DFT results

PET-OMat-S (machine-learned potential) run on In4AlPAs4 (#44) finished: formation energy = -0.28 eV per atom